We ran DFT (r2SCAN) on MoMn3Ga2C2 [P3m1] and found that its Mo 4d projected DOS at the Fermi level (states/eV per Mo atom) is 0.71, its Mn 3d projected DOS at the Fermi level (states/eV per Mn atom) is 0.80, its Ga 4s projected DOS at the Fermi level (states/eV per Ga atom) is 0.013, its Ga 4p projected DOS at the Fermi level (states/eV per Ga atom) is 0.13 and its C 2p projected DOS at the Fermi level (states/eV per C atom) is 0.057.

We ran DFT (r2SCAN) on PdRh2MgB [P4/mmm] and found that its Rh 4d projected DOS at the Fermi level (states/eV per Rh atom) is 1.10, its Pd 4d projected DOS at the Fermi level (states/eV per Pd atom) is 0.52 and its B 2p projected DOS at the Fermi level (states/eV per B atom) is 0.088.

When Hf4GePN2 [P-6m2] is calculated with DFT (r2SCAN), the Hf 5d projected DOS at the Fermi level (states/eV per Hf atom) is 0.33, the Ge 4s projected DOS at the Fermi level (states/eV per Ge atom) is 0.018, the Ge 4p projected DOS at the Fermi level (states/eV per Ge atom) is 0.33, the P 3p projected DOS at the Fermi level (states/eV per P atom) is 0.049 and the N 2p projected DOS at the Fermi level (states/eV per N atom) is 0.051.

When MnHgKBr6 [P-31c] is calculated with r2SCAN+U+rVV10, the Hg 5d projected DOS at the Fermi level (states/eV per Hg atom) is 0.10, the Mn 3d projected DOS at the Fermi level (states/eV per Mn atom) is 1.08 and the Br 4p projected DOS at the Fermi level (states/eV per Br atom) is 0.77.

We ran DFT (r2SCAN) on La2V3Si4 [P21/c] and found that its La 5d projected DOS at the Fermi level (states/eV per La atom) is 0.32, its La 4f projected DOS at the Fermi level (states/eV per La atom) is 0.065, its V 3d projected DOS at the Fermi level (states/eV per V atom) is 0.74 and its Si 3p projected DOS at the Fermi level (states/eV per Si atom) is 0.12.

When CrCs3Se4 [Aem2] is calculated with r2SCAN+rVV10, the Cr 3d projected DOS at the Fermi level (states/eV per Cr atom) is 1.93 and the Se 4p projected DOS at the Fermi level (states/eV per Se atom) is 0.67.

When Ni4SiB [Pnma] is calculated with DFT (r2SCAN), the Ni 3d projected DOS at the Fermi level (states/eV per Ni atom) is 0.52, the Si 3p projected DOS at the Fermi level (states/eV per Si atom) is 0.26 and the B 2p projected DOS at the Fermi level (states/eV per B atom) is 0.24.

When KIrCl6 [F-43m] is calculated with r2SCAN+rVV10, the Ir 5d projected DOS at the Fermi level (states/eV per Ir atom) is 2.49 and the Cl 3p projected DOS at the Fermi level (states/eV per Cl atom) is 0.41.

We ran DFT (r2SCAN) on Ir3Rh3V2 [Pmmm] and found that its V 3d projected DOS at the Fermi level (states/eV per V atom) is 0.52, its Rh 4d projected DOS at the Fermi level (states/eV per Rh atom) is 0.37 and its Ir 5d projected DOS at the Fermi level (states/eV per Ir atom) is 0.38.

We ran DFT (r2SCAN) on CaLaAgIn [F-43m] and found that its Ca 3d projected DOS at the Fermi level (states/eV per Ca atom) is 0.42, its La 5d projected DOS at the Fermi level (states/eV per La atom) is 0.81, its La 4f projected DOS at the Fermi level (states/eV per La atom) is 0.12, its Ag 4d projected DOS at the Fermi level (states/eV per Ag atom) is 0.070, its In 5s projected DOS at the Fermi level (states/eV per In atom) is 0.024 and its In 5p projected DOS at the Fermi level (states/eV per In atom) is 0.98.

When Y4SiSb2 [I-42d] is calculated with r2SCAN+rVV10, the Y 4d projected DOS at the Fermi level (states/eV per Y atom) is 0.80, the Si 3p projected DOS at the Fermi level (states/eV per Si atom) is 0.11, the Sb 5s projected DOS at the Fermi level (states/eV per Sb atom) is 0.008 and the Sb 5p projected DOS at the Fermi level (states/eV per Sb atom) is 0.090.

We ran DFT (r2SCAN) on RuTiZr [P4/nmm] and found that its Zr 4d projected DOS at the Fermi level (states/eV per Zr atom) is 0.93, its Ti 3d projected DOS at the Fermi level (states/eV per Ti atom) is 0.97 and its Ru 4d projected DOS at the Fermi level (states/eV per Ru atom) is 0.49.

We ran DFT (r2SCAN) on Sn3AuBa3 [C2/m] and found that its Ba 5d projected DOS at the Fermi level (states/eV per Ba atom) is 0.37, its Au 5d projected DOS at the Fermi level (states/eV per Au atom) is 0.091, its Sn 5s projected DOS at the Fermi level (states/eV per Sn atom) is 0.009 and its Sn 5p projected DOS at the Fermi level (states/eV per Sn atom) is 0.47.

We ran DFT (r2SCAN) on TaRh2Zn [Fm-3m] and found that its Ta 5d projected DOS at the Fermi level (states/eV per Ta atom) is 0.80, its Rh 4d projected DOS at the Fermi level (states/eV per Rh atom) is 0.70 and its Zn 3d projected DOS at the Fermi level (states/eV per Zn atom) is 0.007.

We ran DFT (r2SCAN) on BiGa2In6 [C2/m] and found that its In 5s projected DOS at the Fermi level (states/eV per In atom) is 0.12, its In 5p projected DOS at the Fermi level (states/eV per In atom) is 0.27, its Ga 4s projected DOS at the Fermi level (states/eV per Ga atom) is 0.091, its Ga 4p projected DOS at the Fermi level (states/eV per Ga atom) is 0.30, its Bi 6s projected DOS at the Fermi level (states/eV per Bi atom) is 0.033 and its Bi 6p projected DOS at the Fermi level (states/eV per Bi atom) is 0.46.

We ran r2SCAN+rVV10 on Bi2PbCs3 [Ibam] and found that its Pb 6s projected DOS at the Fermi level (states/eV per Pb atom) is 0.39, its Pb 6p projected DOS at the Fermi level (states/eV per Pb atom) is 0.051, its Bi 6s projected DOS at the Fermi level (states/eV per Bi atom) is 0.011 and its Bi 6p projected DOS at the Fermi level (states/eV per Bi atom) is 1.03.